DFT (LDA) predicts that the Mn_Fe defect in hexagonal Ti2FeAl3 (P6_3/mmc, hexagonal) (Mn doping level: 25%) (remark: doubtful) has a net spin moment of the cell of 0.000 μB. AM05 gives the Pb_Nb defect in layered lithium niobite (substituted fraction x = 1/8) (remark: doubtful: the moment doesn't fit the electron count, so bands are partly filled on this k-mesh) a net spin moment of the cell of 0.865 μB and a largest spin moment on one atom of 0.120 μB. hybrid DFT (HSE06) gives Cr substituting for Mn in Nb3MnS6 (P6322) (1 in 4) a net spin moment of the cell of 16.84 μB and a largest spin moment on one atom of 4.412 μB. DFT (LDA) predicts that the Ir_Mo defect in monoclinic barium molybdate (BaMoO4) (C2/c, monoclinic) (substituted fraction x = 1/4) has a net spin moment of the cell of 1 μB and a largest spin moment on one atom of 0.447 μB. DFT-PBEsol predicts that the Bi_Se defect in stannite Ag2CdSnSe4 (substituted fraction x = 1/20) (remark: doubtful: the moment doesn't fit the electron count, so bands are partly filled on this k-mesh) has a net spin moment of the cell of 0.750 μB and a largest spin moment on one atom of 0.183 μB. vdW-DF-cx gives the Mn_Mg defect (site 1 of 2) in trigonal magnesium orthosilicate (Mg2SiO4) (P-3m1, trigonal) (substituted fraction x = 1/12) a net spin moment of the cell of 5 μB and a largest spin moment on one atom of 4.658 μB. MS1 predicts that the neutral V_H defect in monoclinic FrAsH (C2/m, monoclinic) (supercell of 36 atoms) has a net spin moment of the cell of 1 μB and a largest spin moment on one atom of 0.221 μB. PBEsol+SOC predicts that the Fe_Cd defect in cadmium telluride (CdTe) (substituted fraction x = 1/16) has a net spin moment of the cell of 3.986 μB, a largest spin moment on one atom of 3.185 μB and a largest orbital moment on one atom, in size of 0.131 μB. DFT (r2SCAN) gives a neutral Ge vacancy (site 1 of 2) in ZrTiGe4O12 (C2) (36-atom cell) a net spin moment of the cell of 2 μB and a largest spin moment on one atom of 0.545 μB. DFT (r2SCAN) predicts that the Sn_P defect in monoclinic SrPS3 (P2_1/c, monoclinic) (Sn doping level: 25%) has a net spin moment of the cell of 1 μB and a largest spin moment on one atom of 0.103 μB. DFT-PBEsol gives the neutral V_Ga defect (site 1 of 6) in trigonal InGa3N4 (P3m1, trigonal) (supercell of 48 atoms) (remark: doubtful: the moment doesn't fit the electron count, so bands are partly filled on this k-mesh) a net spin moment of the cell of 2.756 μB and a largest spin moment on one atom of 0.504 μB. WC gives the Ga_Si defect in rhombohedral Zn3Si3WO12 (R3, rhombohedral) (substituted fraction x = 1/6) a net spin moment of the cell of 1 μB and a largest spin moment on one atom of 0.343 μB. BEEF-vdW gives the Ge_P defect in triclinic Na3MgHP2O8 (P-1, triclinic) (substituted fraction x = 1/6) a net spin moment of the cell of 1 μB and a largest spin moment on one atom of 0.534 μB. r²SCAN+D3(BJ) predicts that the Hg_In defect in orthorhombic MgAg2InF7 (Imma, orthorhombic) (substituted fraction x = 1/4) has a net spin moment of the cell of 1 μB and a largest spin moment on one atom of 0.338 μB. AM05 gives the Sr_Rb defect (next to 3 Bi and 6 K) in hexagonal Rb2K4SbBi (P-6m2, hexagonal) (Sr doping level: 25%) (remark: doubtful) a net spin moment of the cell of 0.440 μB and a largest spin moment on one atom of 0.071 μB. DFT (r2SCAN) predicts that N substituting for O (site 5 of 5) in Ba2NiTe4O10Cl2 (P-1) (1 in 20) has a net spin moment of the cell of 3 μB and a largest spin moment on one atom of 1.631 μB. DFT-PBEsol predicts that the Br_O defect (site 3 of 4) in orthorhombic La3AlO6 (Cmc2_1, orthorhombic) (substituted fraction x = 1/24) has a net spin moment of the cell of 1 μB and a largest spin moment on one atom of 0.065 μB. r²SCAN+D3(BJ)-ATM predicts that Sr substituting for Mg in MgVI4 (R-3m) (1 in 4) has a net spin moment of the cell of 12 μB and a largest spin moment on one atom of 2.839 μB. DFT-PBEsol gives the Ru_Nb defect in orthorhombic NbVO5 (Pnma, orthorhombic) (substituted fraction x = 1/4) (remark: doubtful: the moment doesn't fit the electron count, so bands are partly filled on this k-mesh) a net spin moment of the cell of 2.5 μB and a largest spin moment on one atom of 1.155 μB. DFT (r2SCAN) predicts that the neutral N_i defect in monoclinic In3GaAl3N7 (Cm, monoclinic) (supercell of 42 atoms) has a net spin moment of the cell of 1 μB and a largest spin moment on one atom of 0.251 μB. r²SCAN+D4 gives a neutral P interstitial in Ga4PAsSb2 (Amm2) (32-atom cell) a net spin moment of the cell of 1 μB and a largest spin moment on one atom of 0.220 μB. DFT-PBEsol predicts that the In_Ca defect in trigonal SrCa2O3 (P-3m1, trigonal) (substituted fraction x = 1/8) (remark: doubtful) has a net spin moment of the cell of 0.124 μB and a largest spin moment on one atom of 0.041 μB. r²SCAN+rVV10 gives a neutral Te vacancy in LiLuTe2 (P-3m1) (36-atom cell) (remark: doubtful: the moment doesn't fit the electron count, so bands are partly filled on this k-mesh) a net spin moment of the cell of 0.819 μB and a largest spin moment on one atom of 0.062 μB. r²SCAN+rVV10 gives the neutral V_F defect (site 1 of 2) in rhombohedral Li2MgCoF6 (R3, rhombohedral) (supercell of 40 atoms) a net spin moment of the cell of 11 μB and a largest spin moment on one atom of 2.684 μB. HISS gives the neutral v_Ti defect (site 2 of 3) in monoclinic HfTi3VN5 (Cm, monoclinic) (supercell of 30 atoms) (remark: doubtful: the cells may be in different spin or electronic states, so their differences needn't come from the stated change) a net spin moment of the cell of 4 μB. DFT (r2SCAN) predicts that the neutral Ga_P defect (next to 1 Ga and 3 In) in orthorhombic InGa2P3 (Pmn2_1, orthorhombic) (supercell of 24 atoms) (remark: doubtful) has a net spin moment of the cell of 0.222 μB and a largest spin moment on one atom of 0.027 μB. PBEsol+SOC gives the Te_Cl defect in teepleite (Na2H4BO4Cl) (substituted fraction x = 1/4) a net spin moment of the cell of 0.996 μB, a largest spin moment on one atom of 0.404 μB and a largest orbital moment on one atom, in size of 0.375 μB. DFT-PBEsol gives the Pt_Nb defect in cubic double perovskite strontium aluminum niobate (substituted fraction x = 1/4) a net spin moment of the cell of 0.999 μB and a largest spin moment on one atom of 0.351 μB. rev-vdW-DF2 gives the N_S defect (site 3 of 4) in trigonal TiSn3S8 (P-3m1, trigonal) (substituted fraction x = 1/24) a net spin moment of the cell of 1 μB and a largest spin moment on one atom of 0.457 μB. hybrid DFT (HSE06) gives a neutral K vacancy in Rb3KH4 (Pm-3m) (32-atom cell) (remark: doubtful) a net spin moment of the cell of 1 μB. DFT (r2SCAN) gives the neutral V_Mn defect in tetragonal manganese gallate (MnGa2O4) (I-4, tetragonal) (supercell of 35 atoms) a net spin moment of the cell of 18 μB and a largest spin moment on one atom of 4.184 μB. DFT (r2SCAN) gives the neutral V_As defect (site 6 of 7) in monoclinic Ga3Al4As7 (Cm, monoclinic) (supercell of 28 atoms) (remark: doubtful: the moment doesn't fit the electron count, so bands are partly filled on this k-mesh) a net spin moment of the cell of 0.554 μB and a largest spin moment on one atom of 0.090 μB.